DFT results

r2SCAN+rVV10+SOC predicts that a sheet of rhombohedral SnAsTe3 [R3m] (1 layer) (remark: doubtful: it includes the strain energy of another functional's geometry) has a formation energy of 0.0 eV/atom. PBEsol predicts that the (101) surface of Pd2Cu [I4/mmm] (13.2 Å film) has a surface energy of 1.9 J/m2. vdW-DF3-opt2 predicts that a (110)-oriented surface of monoclinic AlNbO4 [C2/c] (8.6 Å film) has a surface energy of 1.7 J/m2. r2SCAN predicts that a neutral Cu-on-Ca antisite in Ca2Pt3Cu [R-3m] (24-atom cell) has a density of states within about 0.4 eV of the Fermi level of 0.437 states/eV per atom. HSE06 predicts that tetragonal Ca2SrFeO6 [I4/m] (remark: doubtful: the run may have ended in a false, metastable or unconverged electronic or spin state) has a calculated band gap of 0.0 eV. r2SCAN predicts that a (110) film of Cu4Al (about 12 Å thick ({210} on the underlying cubic axes), with Pt for the outermost Cu) has a work function of 4.8 eV. r2SCAN predicts that a (110)-oriented surface of tetragonal Mn2AlSi [P4/mmm] (4.1 Å film) has a calculated band gap of 0.0 eV. r2SCAN predicts that a (010)-oriented surface of monoclinic SrSbS2I [P21/m] (10.5 Å film) has an ionization potential of 5.5 eV.